Simulation summary

With transition-state theory with Eckart tunneling on ωB97M-V//ωB97X-D3(BJ), we obtain for the gas-phase abstraction SiH2I2 + H → SiHI2 + H2 a log10 of the rate constant in cm³ molecule⁻¹ s⁻¹ (100 °C, high-pressure limit) of -11.8, a log10 of the rate constant in cm³ molecule⁻¹ s⁻¹ (200 °C, high-pressure limit) of -11.4, a log10 of the rate constant in cm³ molecule⁻¹ s⁻¹ (300 °C, high-pressure limit) of -11.1 and a log10 of the rate constant in cm³ molecule⁻¹ s⁻¹ (400 °C, high-pressure limit) of -10.9. Calculations on bond cleavage in Mo(NH)F4* yielding Mo(NH)F3* and F* on the Mo/N-terminated (001) facet of β-phase Mo2N with rev-vdW-DF2 (remark: this method puts whole depositions too far uphill) yield a reaction energy (each species adsorbed separately) of -0.39 eV. Calculations on the aqueous speciation reaction [Sb(OH)3] + C4H6O6 = [Sb(C4H4O6)(OH)(H2O)] + H2O (ligand, in any protonation state: L-tartrate) with PBE0-D3(BJ)/SMD//B3LYP-D4 with no outer waters (remark: not checked against measurements, and ωB97M-V/SMD's mean absolute error on binding constants is 8.1 log units) yield a log10 of the equilibrium constant at 25 °C of 2.7. Calculations on CH3NCH(ads) on Rh(111) with rev-vdW-DF2 yield a net Bader charge on the adsorbate of -0.26 e, a work function change on adsorption (one adsorbate per 1.01 nm²) of -0.84 eV and a highest harmonic wavenumber of the adsorbate of 3015 cm-1. With r²SCAN+rVV10, we obtain for the 180° polarization domain wall on (21-30) in wurtzite-structure Al0.833B0.167N (kinked IDB*, kink spacing 2½ cells, migrating by kink motion, single random configuration of 216 sites) a mean bond length of Al (inside a domain) of 1.878 Å, a mean bond length of B (inside a domain) of 1.658 Å, a mean bond length of Al (at the wall) of 1.871 Å and a mean bond length of B (at the wall) of 1.659 Å. Calculations on O2 adsorbed on amorphous SiO2 with 4.1 Si-CH3 per nm² (coverage 0.69 per nm², intact) with r²SCAN+rVV10 (remark: one small patch, and a learned potential made the glass; at best metastable, as a reacted form is lower in r2SCAN+rVV10) yield a net Bader charge on the adsorbate of -0.01 e, a vacuum level shift on adsorption of 0.01 eV and a magnitude of the adsorbate's Hirshfeld spin moment of 1.97 μB. Calculations on polar orthorhombic (Pca21) ZrO2 with Ba on 3.12% of the cation sites and compensating vacancies on 1.56% of the O sites ((001) film, +3% biaxial strain, Zr31BaO63 SQS cell, homogeneous polarization switching via Pbcm with O crossing the cation planes) with r²SCAN+rVV10 (remark: this method missed its lab check; real films switch at far lower fields) yield an intrinsic coercive field from the path's steepest slope (forward) of 13.8 MV/cm and an intrinsic coercive field from the path's steepest slope (backward) of 13.8 MV/cm. With DFT (r2SCAN), we obtain for a Ga atom (bonded to 5 O; 3.41 Å from the defect) at an O vacancy holding two H (charge 0; as two H on metals; the missing O was bonded to 1 In, 1 Ga and 1 Zn; nearest metals Zn at 2.1 Å, In at 2.1 Å, Zn at 2.7 Å, Ga at 3.0 Å and Ga at 3.1 Å) in amorphous InGaZnO4 (cooled at 3 K/ps) (remark: such values missed their lab check; a learned potential made the glass) a quadrupole coupling C_Q of ⁷¹Ga of 14.5 MHz and a field-gradient asymmetry η of 0.44. With harmonic transition-state theory on rev-vdW-DF2, we obtain for the dissociation of SiH4* into SiH3* and H* on the Si-terminated C54 TiSi2(111) surface precovered with 7.3 Cl atoms/nm² (lateral cell area: 1.36 nm²) (remark: this method missed its lab check on clean surfaces' barriers; the layer has a lower arrangement that the search missed; the surface itself rearranges; counts from the reactant's rearranged layer; the top may be too high, as its layer is in a higher form than the reactant's; may include a further rebuilding of the surface; any barrier to entering the layer is left out) a log10 of the reaction probability per collision from the gas (300 °C, if the layer doesn't block it) of -5.5. With DFT (r2SCAN), we obtain for a Zn atom (bonded to 4 O at 1.93 to 2.06 Å) in In-Ga-Zn oxide (amorphous, 5:1:3 metal atomic ratio) (defect-free quenched configuration #4) (remark: such values missed their lab check; a learned potential made the glass) a quadrupole coupling C_Q of ⁶⁷Zn of -23.7 MHz and a field-gradient asymmetry η of 0.48. With ωB97M-V//ωB97X-D3(BJ), we obtain for the gas-phase dissociative ionization e⁻ + InH2(hmds) → InH(hmds) + H⁺ + 2 e⁻ (hmds: bis(trimethylsilyl)amido) (remark: not checked against measurements) a thermochemical threshold energy at 0 K of 16.45 eV. With DFT (r2SCAN), we obtain for an O atom (bonded to 1 In and 2 Ga; 2.86 Å from the defect) at interstitial H (charge -1; as H on metal; nearest metals Ga at 1.6 Å, Ga at 2.1 Å, Zn at 2.9 Å, Ga at 3.2 Å and Ga at 3.2 Å) in In-Ga-Zn oxide (amorphous, 2:1:2 metal atomic ratio) (remark: such values missed their lab check; a learned potential made the glass; usually not the lowest form at this charge; the sign means little, as η is near 1) a quadrupole coupling C_Q of ¹⁷O of 3.89 MHz and a field-gradient asymmetry η of 0.99.